Calculated properties

1. hexagonal Mg<sub>2</sub>Pd<sub>6</sub>Te (#189): r2SCAN interband ε<sub>2</sub> at 3 eV 9.4, interband ε<sub>2</sub> at 5 eV 5.4
2. monoclinic Y<sub>2</sub>AuGe (#11): r2SCAN interband ε<sub>2</sub> at 0.5 eV 34, interband ε<sub>2</sub> at 0.75 eV 16, interband ε<sub>2</sub> at 1 eV 13, interband ε<sub>2</sub> at 1.25 eV 16, interband ε<sub>2</sub> at 1.5 eV 20, interband ε<sub>2</sub> at 2 eV 17
3. TiFe4P2 (P42/mnm): r2SCAN interband ε<sub>2</sub> at 3 eV 16, interband ε<sub>2</sub> at 5 eV 7.6
4. tetragonal Cu<sub>3</sub>MnS<sub>4</sub> (#121): r2SCAN interband ε<sub>2</sub> at 0.5 eV 24, interband ε<sub>2</sub> at 0.75 eV 6.7, interband ε<sub>2</sub> at 1 eV 2.7, interband ε<sub>2</sub> at 1.25 eV 1.4, interband ε<sub>2</sub> at 1.5 eV 0.84, interband ε<sub>2</sub> at 2 eV 0.71
5. orthorhombic Ni<sub>5</sub>AuAl<sub>6</sub> (#65): r2SCAN interband ε<sub>2</sub> at 0.5 eV 18, interband ε<sub>2</sub> at 0.75 eV 4.5, interband ε<sub>2</sub> at 1 eV 2.4, interband ε<sub>2</sub> at 1.25 eV 2.0, interband ε<sub>2</sub> at 1.5 eV 3.9, interband ε<sub>2</sub> at 2 eV 9.9
6. LaOsGe3 (I4mm): r2SCAN interband ε<sub>2</sub> at 3 eV 16, interband ε<sub>2</sub> at 5 eV 11
7. tetragonal ScZr<sub>2</sub>Si<sub>2</sub> (#127): r2SCAN interband ε<sub>2</sub> at 0.5 eV 42, interband ε<sub>2</sub> at 0.75 eV 39, interband ε<sub>2</sub> at 1 eV 31, interband ε<sub>2</sub> at 1.25 eV 25, interband ε<sub>2</sub> at 1.5 eV 17, interband ε<sub>2</sub> at 2 eV 21
8. tetragonal MgIn<sub>4</sub>Sn<sub>5</sub> (#123): r2SCAN interband ε<sub>2</sub> at 0.5 eV 126, interband ε<sub>2</sub> at 0.75 eV 53, interband ε<sub>2</sub> at 1 eV 48, interband ε<sub>2</sub> at 1.25 eV 45, interband ε<sub>2</sub> at 1.5 eV 32, interband ε<sub>2</sub> at 2 eV 19
9. rhombohedral ScAu<sub>4</sub>Zn<sub>2</sub>Al (#166): r2SCAN interband ε<sub>2</sub> at 0.5 eV 94, interband ε<sub>2</sub> at 0.75 eV 69, interband ε<sub>2</sub> at 1 eV 39, interband ε<sub>2</sub> at 1.25 eV 24, interband ε<sub>2</sub> at 1.5 eV 20, interband ε<sub>2</sub> at 2 eV 15
10. orthorhombic Ti<sub>2</sub>Te (#63): r2SCAN interband ε<sub>2</sub> at 3 eV 13, interband ε<sub>2</sub> at 5 eV 9.8
11. orthorhombic Ba<sub>2</sub>Cu<sub>3</sub>Ge<sub>5</sub> (#72): r2SCAN interband ε<sub>2</sub> at 0.5 eV 79, interband ε<sub>2</sub> at 0.75 eV 44, interband ε<sub>2</sub> at 1 eV 33, interband ε<sub>2</sub> at 1.25 eV 19, interband ε<sub>2</sub> at 1.5 eV 18, interband ε<sub>2</sub> at 2 eV 17
12. orthorhombic Zn<sub>5</sub>Al (#38): r2SCAN interband ε<sub>2</sub> at 0.5 eV 71, interband ε<sub>2</sub> at 0.75 eV 33, interband ε<sub>2</sub> at 1 eV 27, interband ε<sub>2</sub> at 1.25 eV 46, interband ε<sub>2</sub> at 1.5 eV 71, interband ε<sub>2</sub> at 2 eV 49
13. tetragonal EuLuPd<sub>2</sub> (#123): r2SCAN interband ε<sub>2</sub> at 3 eV 6.0, interband ε<sub>2</sub> at 5 eV 5.7
14. trigonal Sn<sub>2</sub>Bi<sub>2</sub>Po<sub>5</sub> (#164): r2SCAN+rVV10 interband ε<sub>2</sub> at 0.5 eV 17, interband ε<sub>2</sub> at 0.75 eV 35, interband ε<sub>2</sub> at 1 eV 80, interband ε<sub>2</sub> at 1.25 eV 109, interband ε<sub>2</sub> at 1.5 eV 93, interband ε<sub>2</sub> at 2 eV 40
15. cubic BaHg<sub>4</sub>F<sub>12</sub> (#229): r2SCAN interband ε<sub>2</sub> at 0.5 eV 7.1, interband ε<sub>2</sub> at 0.75 eV 1.7, interband ε<sub>2</sub> at 1 eV 0.57, interband ε<sub>2</sub> at 1.25 eV 0.25, interband ε<sub>2</sub> at 1.5 eV 0.14, interband ε<sub>2</sub> at 2 eV 0.38
16. monoclinic Y<sub>3</sub>Sn<sub>2</sub>Si<sub>2</sub> (#12): r2SCAN interband ε<sub>2</sub> at 0.5 eV 39, interband ε<sub>2</sub> at 0.75 eV 32, interband ε<sub>2</sub> at 1 eV 25, interband ε<sub>2</sub> at 1.25 eV 20, interband ε<sub>2</sub> at 1.5 eV 22, interband ε<sub>2</sub> at 2 eV 17
17. CeNi2Al5 (Immm): r2SCAN interband ε<sub>2</sub> at 3 eV 17, interband ε<sub>2</sub> at 5 eV 9.4
18. orthorhombic MgSb<sub>3</sub> (#25): r2SCAN+rVV10 interband ε<sub>2</sub> at 3 eV 16, interband ε<sub>2</sub> at 5 eV 8.9
19. tetragonal La<sub>2</sub>MgRh<sub>4</sub>P<sub>3</sub> (#115): r2SCAN interband ε<sub>2</sub> at 0.5 eV 48, interband ε<sub>2</sub> at 0.75 eV 32, interband ε<sub>2</sub> at 1 eV 32, interband ε<sub>2</sub> at 1.25 eV 25, interband ε<sub>2</sub> at 1.5 eV 15, interband ε<sub>2</sub> at 2 eV 15
20. Al₄AuIrY₂ (Amm2): r2SCAN interband ε<sub>2</sub> at 0.5 eV 37, interband ε<sub>2</sub> at 0.75 eV 26, interband ε<sub>2</sub> at 1 eV 20, interband ε<sub>2</sub> at 1.25 eV 19, interband ε<sub>2</sub> at 1.5 eV 23, interband ε<sub>2</sub> at 2 eV 24
21. cubic YAu<sub>2</sub>Cd (#225): r2SCAN interband ε<sub>2</sub> at 3 eV 6.1, interband ε<sub>2</sub> at 5 eV 6.3
22. cubic YMgPd<sub>2</sub> (#225): r2SCAN interband ε<sub>2</sub> at 0.5 eV 127, interband ε<sub>2</sub> at 0.75 eV 26, interband ε<sub>2</sub> at 1 eV 9.0, interband ε<sub>2</sub> at 1.25 eV 4.2, interband ε<sub>2</sub> at 1.5 eV 2.5, interband ε<sub>2</sub> at 2 eV 5.0
23. tetragonal Pt<sub>9</sub>In<sub>2</sub>Bi (#123): r2SCAN interband ε<sub>2</sub> at 3 eV 21, interband ε<sub>2</sub> at 5 eV 6.9
24. orthorhombic Ba<sub>3</sub>Ag<sub>4</sub>Zn<sub>4</sub> (#71): r2SCAN interband ε<sub>2</sub> at 0.5 eV 90, interband ε<sub>2</sub> at 0.75 eV 59, interband ε<sub>2</sub> at 1 eV 35, interband ε<sub>2</sub> at 1.25 eV 25, interband ε<sub>2</sub> at 1.5 eV 20, interband ε<sub>2</sub> at 2 eV 11
25. Zr4AlSi (I422): r2SCAN interband ε<sub>2</sub> at 3 eV 12, interband ε<sub>2</sub> at 5 eV 7.7
26. Ti2CoRh (P4/mmm): r2SCAN interband ε<sub>2</sub> at 0.5 eV 49, interband ε<sub>2</sub> at 0.75 eV 43, interband ε<sub>2</sub> at 1 eV 42, interband ε<sub>2</sub> at 1.25 eV 34, interband ε<sub>2</sub> at 1.5 eV 26, interband ε<sub>2</sub> at 2 eV 15
27. monoclinic LaIrZn<sub>11</sub> (#12): r2SCAN interband ε<sub>2</sub> at 3 eV 15, interband ε<sub>2</sub> at 5 eV 7.3
28. tetragonal RuCuSn<sub>4</sub> (#140): r2SCAN interband ε<sub>2</sub> at 0.5 eV 36, interband ε<sub>2</sub> at 0.75 eV 20, interband ε<sub>2</sub> at 1 eV 20, interband ε<sub>2</sub> at 1.25 eV 23, interband ε<sub>2</sub> at 1.5 eV 23, interband ε<sub>2</sub> at 2 eV 27
29. monoclinic Sn<sub>6</sub>SbAs<sub>2</sub>Te<sub>3</sub> (#12): r2SCAN+rVV10 interband ε<sub>2</sub> at 3 eV 13, interband ε<sub>2</sub> at 5 eV 2.9
30. orthorhombic SrCu<sub>3</sub>Al<sub>2</sub> (#63): r2SCAN interband ε<sub>2</sub> at 0.5 eV 85, interband ε<sub>2</sub> at 0.75 eV 39, interband ε<sub>2</sub> at 1 eV 32, interband ε<sub>2</sub> at 1.25 eV 26, interband ε<sub>2</sub> at 1.5 eV 22, interband ε<sub>2</sub> at 2 eV 17
31. tetragonal Sn<sub>8</sub>Bi (#139): r2SCAN interband ε<sub>2</sub> at 3 eV 8.2, interband ε<sub>2</sub> at 5 eV 2.2
32. orthorhombic HfPdCu<sub>2</sub> (#59): r2SCAN interband ε<sub>2</sub> at 3 eV 18, interband ε<sub>2</sub> at 5 eV 11